First-principles data

PBEsol gives MgPd₅Zn₂ in No. 139 a lowest optical phonon at the zone centre (negative if imaginary) of 113.7 cm⁻¹.
SevenNet-l3i5 (machine-learned potential) predicts that FePd₂Rh in No. 119 has a lowest optical phonon at the zone centre (negative if imaginary) of -44.16 cm⁻¹.
LDA gives Ni3In2Sn3 in R-3m a lowest optical phonon at the zone centre (negative if imaginary) of -98.14 cm⁻¹.
rVV10 predicts that C6H2F4O2 in P21/c (+3% biaxial strain in the (010) plane, other dimensions held) has a lowest optical phonon at the zone centre (negative if imaginary) of 41.29 cm⁻¹.
PET-OMat-S (machine-learned potential) predicts that RuPd₂Au₆ in No. 71 has a lowest optical phonon at the zone centre (negative if imaginary) of 68.05 cm⁻¹.
PET-OMat-S (machine-learned potential) predicts that MgCePd₂P₂ in No. 164 has a lowest optical phonon at the zone centre (negative if imaginary) of 85.19 cm⁻¹.
PBEsol predicts that Pd₅In in No. 12 has a lowest optical phonon at the zone centre (negative if imaginary) of 94.51 cm⁻¹.
N12 predicts that Li₂RhGa in No. 216 (+2.4% biaxial strain in the (001) plane, other dimensions held) has a lowest optical phonon at the zone centre (negative if imaginary) of 177.3 cm⁻¹.
PET-OMAD-S (machine-learned potential) gives PtHg₄Cu₃ in No. 47 a lowest optical phonon at the zone centre (negative if imaginary) of 22.62 cm⁻¹.
MACE-MPA-0 (machine-learned potential) predicts that CsIn₂P in No. 141 has a lowest optical phonon at the zone centre (negative if imaginary) of -135.8 cm⁻¹.
SevenNet-l3i5 (machine-learned potential) predicts that Cd₅HgSe₃Te₃ in No. 156 has a lowest optical phonon at the zone centre (negative if imaginary) of 16.97 cm⁻¹.
PET-MAD-S 1.6 (machine-learned potential) predicts that Sr₄Cd₃Ga in No. 25 has a lowest optical phonon at the zone centre (negative if imaginary) of 36.04 cm⁻¹.
PBEsol predicts that Fe₂Mn in No. 164 has a lowest optical phonon at the zone centre (negative if imaginary) of 203.3 cm⁻¹.
HISS predicts that CaAgZnSi₂ in No. 119 has a lowest optical phonon at the zone centre (negative if imaginary) of 96.41 cm⁻¹.
rVV10 gives CS₁₄ in No. 166 (at 1.5 GPa) a lowest optical phonon at the zone centre (negative if imaginary) of 37.36 cm⁻¹.
HSE06 predicts that LiNiGa₆ in No. 123 has a lowest optical phonon at the zone centre (negative if imaginary) of 66.22 cm⁻¹.
HSE06 predicts that Ir4Zn3Sn in I4/mmm has a lowest optical phonon at the zone centre (negative if imaginary) of 102.3 cm⁻¹.
EAM (force field) gives CoCu₂Al₄ in No. 12 (remark: doubtful: it relaxed to a cell whose proportions differ from the given one's by over 8%) a lowest optical phonon at the zone centre (negative if imaginary) of 90.71 cm⁻¹.
PBEsol gives Cs2ScI5 in P4/mmm a lowest optical phonon at the zone centre (negative if imaginary) of 20.95 cm⁻¹, a mean electronic relative permittivity of 3.782 and a long-wavelength refractive index (mean over directions) of 1.945.
PET-OMAD-S (machine-learned potential) gives NbMo in Imm2 a lowest optical phonon at the zone centre (negative if imaginary) of 97.27 cm⁻¹.
PBEsol predicts that Cu₆AlGe in No. 123 has a lowest optical phonon at the zone centre (negative if imaginary) of 115.5 cm⁻¹.
PBEsol gives Li₇In in No. 2 a lowest optical phonon at the zone centre (negative if imaginary) of 92.99 cm⁻¹.
PET-OMat-S (machine-learned potential) predicts that Ba₂Pt₄Sn₃Bi in No. 115 has a lowest optical phonon at the zone centre (negative if imaginary) of -51.42 cm⁻¹.
MACE-MPA-0 (machine-learned potential) predicts that Pd₃Au₄ in No. 71 has a lowest optical phonon at the zone centre (negative if imaginary) of 45.19 cm⁻¹.
PET-MAD-S 1.6 (machine-learned potential) predicts that YGa₃ in No. 221 (-3% biaxial strain in the (001) plane, other dimensions held) has a lowest optical phonon at the zone centre (negative if imaginary) of 48.57 cm⁻¹.
PBEsol gives Mg₂B₃ in No. 12 a lowest optical phonon at the zone centre (negative if imaginary) of -94.67 cm⁻¹.
PET-MAD-S 1.6 (machine-learned potential) predicts that Sr₃Bi₂ (tristrontium dibismuthide) in No. 167 has a lowest optical phonon at the zone centre (negative if imaginary) of 58.42 cm⁻¹.
MACE-MPA-0 (machine-learned potential) predicts that In₃B₂P₅ in No. 166 (remark: doubtful: it relaxed to a cell whose proportions differ from the given one's by over 8%) has a lowest optical phonon at the zone centre (negative if imaginary) of -46.33 cm⁻¹.
PET-MAD-S 1.6 (machine-learned potential) predicts that Hf₇AlN₂ in No. 225 has a lowest optical phonon at the zone centre (negative if imaginary) of 62.74 cm⁻¹.
rVV10 gives Ti₂ZrMoSe₈ in No. 12 a lowest optical phonon at the zone centre (negative if imaginary) of 52.09 cm⁻¹.
PET-OMat-S (machine-learned potential) predicts that W₈Zn in No. 139 has a lowest optical phonon at the zone centre (negative if imaginary) of 87.30 cm⁻¹.
PBEsol predicts that TaCu in No. 11 (remark: doubtful: it relaxed to a cell whose proportions differ from the given one's by over 8%) has a lowest optical phonon at the zone centre (negative if imaginary) of 93.74 cm⁻¹.